Simulation summary

ordered HfS1.5Se0.5, 2D sheet by MS0 → ionization potential (IP) 6.42 eV
BaBF5 (Pmn21), (100) surface, 12.4 Å film by DFT (r2SCAN) → ionization potential (IP) 8.52 eV
BaBi2O6 (P-31m), (11-20) facet, 11.2 Å thick film by hybrid DFT (HSE06) → ionization potential (IP) 8.12 eV
CoAlCl6 (C2), 2D sheet, N = 3 layers by HISS → ionization potential (IP) 9.13 eV
BaCuBSe3 (C2/m), (0 0 1) facet, 14.1 Å thick film by DFT (r2SCAN) → ionization potential (IP) 4.46 eV
Ga3Al2As2Sb3 (I-4m2), (1 0 0) facet, 8.4 Å thick film by DFT (PBEsol) (remark: doubtful: the cells may differ in a second way, such as a distortion that only some of them made, so their differences needn't come from the stated change) → ionization potential (IP) 4.71 eV
LiSrBi (Pnma), (100) surface, 16.2 Å film by HSEsol → ionization potential (IP) 4.01 eV
Na3H2I, slab cut parallel to the (100) plane, around 9 Å in thickness, indices relative to the ordered structure's axes, outermost Na exchanged for K by DFT (PBEsol) → ionization potential (IP) 4.01 eV
silver chloride (R3m), (11-20) facet, 4.2 Å thick film by hybrid DFT (HSE06) → ionization potential (IP) 6.79 eV; vs experiment: AgCl (Fm-3m): ionisation energy 7.55 eV (UPS)
ordered MoSe0.5S1.5, 2D sheet by DFT (r2SCAN) (remark: doubtful) → ionization potential (IP) 6.14 eV
Bi2SSeI2 (Pm), 2D sheet, N = 2 layers by r2SCAN+rVV10 (remark: doubtful) → ionization potential (IP) 6.21 eV
ordered PtS1.5Se0.5, neutral S(Se) center in a sheet, calculated in a cell of 36 atoms by WC (remark: doubtful) → ionization potential (IP) 6.09 eV
MgZn2O3 (P-3m1), (11-20) facet, 4.5 Å thick film by hybrid DFT (HSE06) → ionization potential (IP) 5.25 eV
Sr2ZnO3 (C2/c), (0 0 1) facet, 11.8 Å thick film by r2SCAN+D3(BJ)-ATM → ionization potential (IP) 4.61 eV
BaCaHgBi2 (Cmc2_1), (1 1 0) facet, 9.4 Å thick film by hybrid DFT (HSE06) → ionization potential (IP) 4.22 eV
Sn2Ge3SeTe4 (Imm2), (100) surface, 8.4 Å film by optPBE-vdW → ionization potential (IP) 4.55 eV
TiSnPtSe6 (P312), sheet, 1 layer by DFT (LDA) → ionization potential (IP) 5.83 eV
SnGeSeTe (R3m), (11-20) facet, 4.2 Å thick film by DFT (PBEsol) → ionization potential (IP) 4.69 eV
PbAl2ZrO6 (P-3m1), (10-10) facet, 9.0 Å thick film by r2SCAN+rVV10 → ionization potential (IP) 5.19 eV
scandium aluminate (P2_1/m), (0 1 0) facet, 8.1 Å thick film by hybrid DFT (HSE06) → ionization potential (IP) 6.34 eV
SrScAgSSe2 (Cmcm), (1 1 0) facet, 3.8 Å thick film by MS1 → ionization potential (IP) 4.74 eV
Ga2GeTe (I-42d), (1 1 0) facet, 16.8 Å thick film by DFT (PBEsol) → ionization potential (IP) 4.56 eV
InAlP2 (I-42d), (110) surface, 4.0 Å film by WC → ionization potential (IP) 5.70 eV
monoclinic lutetium oxide (C2/m), (1 0 0) facet, 4.5 Å thick film by DFT (r2SCAN) → ionization potential (IP) 5.30 eV
Mg3SnSe4 (I-42m), (1 0 0) facet, 6.1 Å thick film by hybrid DFT (HSE06) → ionization potential (IP) 5.75 eV
zinc-blende boron phosphide (F-43m), (1 1 0) facet, 19.2 Å thick film by hybrid DFT (HSE06) (remark: doubtful: the result may have an error that comes from the set-up or the analysis) → ionization potential (IP) 5.96 eV
indium sulfide (Imm2), (1 1 0) facet, 11.2 Å thick film by hybrid DFT (HSE06) → ionization potential (IP) 7.24 eV
CaMg2P2O8 (P-3), (10-11) facet, 11.5 Å thick film by BEEF-vdW → ionization potential (IP) 6.91 eV
SnPtS2Se2, neutral Se vacancy (next to 1 Pt and 2 Sn) in a sheet, 36-atom cell by r2SCAN+D3(BJ)-ATM (remark: doubtful) → ionization potential (IP) 5.66 eV
MgSnGe2O6 (C2/c), (0 0 1) facet, 8.0 Å thick film by DFT (r2SCAN) → ionization potential (IP) 6.46 eV
Ga3AlP3Sb (R3m), (11-20) facet, 9.9 Å thick film by mBEEF → ionization potential (IP) 5.23 eV
Sn2HfF8 (C2/m), sheet, 2 layers by HISS → ionization potential (IP) 7.55 eV